Computed values

Compound  System  Functional  Remark  Reaction enthalpy at 298 K [eV]
the reaction Ru(cod)(CO)3(g) + 9/16 chd(g) → Ru(s) + 0.9062 cod(g) + 15/16 C6H6(g) + 3/2 CO2(g)  chd: 1,3-cyclohexadiene, cod: 1,5-cyclooctadiene  ωB97M-V with measured sublimation enthalpies  this method missed its lab check  -1.63
reaction Pt(CH3)3Cp(g) + (CH3)3CNH2(g) → Pt(s) + CH3C(CH2)NH2(g) + 9/2 C2H4(g)  -  CCSD(T) with measured sublimation enthalpies  -  1.48
the reaction WO2Cl2(g) + 1/2 CH3OH(g) → W(s) + 1/2 CO(g) + O2(g) + 2 HCl(g)  -  CCSD(T) with measured sublimation enthalpies  -  5.93
the reaction 3 Cu(P(CH3)3)Cp(g) + 3/2 [Al(CH3)2Cl]2(g) → Cu3Al(s) + Al(CH3)2Cp(g) + AlCl3(g) + 2 CpH(g) + 3 P(CH3)3(g) + 2 C2H4(g) + H2(g)  -  ωB97M-V with measured sublimation enthalpies and rev-vdW-DF2's formation energy of the solid  this method missed its lab check  2.88
the reaction MoBr4(g) + 4 SiH3Cl(g) → MoSi2(s) + SiBr4(g) + SiCl4(g) + 6 H2(g)  -  CCSD(T) with measured sublimation enthalpies and rev-vdW-DF2's formation energy of the solid  -  -5.26
reaction Ir(hfac)(CO)2(g) + 1/2 SiH4(g) → Ir(s) + 1/2 SiH3OC(CF3)(CHC(CF3)(O))(g) + 1/2 Hhfac(g) + 2 CO(g)  Hhfac: hexafluoroacetylacetone (enol), hfac: hexafluoroacetylacetonate  ωB97M-V with measured sublimation enthalpies  this method missed its lab check  0.26
the reaction Co(acac)2(g) + 2 SiH3N(CH3)2(g) → CoSi2(s) + 6/5 CH2CCCCH2(g) + 2 CH3NCH2(g) + 4 CO(g) + 43/5 H2(g)  acac: acetylacetonate  ωB97M(2) with measured sublimation enthalpies and rev-vdW-DF2's formation energy of the solid  the same calculation in ωB97M-V missed its lab check  10.30
reaction NiCl₂(g) + HCHO(g) → Ni(s) + CO(g) + 2 HCl(g)  -  ωB97M-V with measured sublimation enthalpies  this method missed its lab check  -1.22
reaction 2 NiCp2(g) + 3 Al(CH3)3(g) → Ni2Al3(s) + 69/14 CpH(g) + 61/14 CH4(g)  -  CCSD(T) with measured sublimation enthalpies and rev-vdW-DF2's formation energy of the solid  -  -3.67
reaction 5 MoOCl4(g) + 13/3 Si3H8(g) → Mo5Si3(s) + 5 SiCl4(g) + 5 SiO(g) + 52/3 H2(g)  -  ωB97M(2) with measured sublimation enthalpies and rev-vdW-DF2's formation energy of the solid  the same calculation in ωB97M-V missed its lab check  -16.67
the reaction MoO2I2(g) + 2 N2H4(g) → Mo(s) + 2 H2(g) + I2(g) + 2 N2(g) + 2 H2O(g)  -  ωB97M-V with measured sublimation enthalpies  this method missed its lab check  -2.56
reaction RhH(PF3)4(g) + Al(N(CH3)2)3(g) → RhAl(s) + HN(CH3)2(g) + 4 PF3(g) + 2 CH3NCH2(g) + H2(g)  -  ωB97M(2) with measured sublimation enthalpies and rev-vdW-DF2's formation energy of the solid  the same calculation in ωB97M-V missed its lab check  3.12
the reaction NiCp2(g) + SiCl4(g) + 3 H2(g) → NiSi(s) + 2 CpH(g) + 4 HCl(g)  -  ωB97M(2) with measured sublimation enthalpies and rev-vdW-DF2's formation energy of the solid  the same calculation in ωB97M-V missed its lab check  2.11
reaction Ru(acac)2(CO)2(g) + Al(CH3)3(g) → RuAl(s) + 9/4 CHCCCH(g) + 6 CO(g) + 37/4 H2(g)  acac: acetylacetonate  ωB97M(2) with measured sublimation enthalpies and rev-vdW-DF2's formation energy of the solid  the same calculation in ωB97M-V missed its lab check  15.43
reaction CoCp2(g) + CH3CH2OH(g) → Co(s) + 2 CpH(g) + CH3CHO(g)  -  ωB97M-V with measured sublimation enthalpies  this method missed its lab check  -0.04
reaction Ni(dmap)2(g) + 3 Al(CH3)3(g) → NiAl(s) + 2 Al(dmap)(CH3)2(g) + 5 CH3(g)  dmap: 1-dimethylamino-2-propoxide  ωB97M-V with measured sublimation enthalpies and rev-vdW-DF2's formation energy of the solid  this method missed its lab check  3.02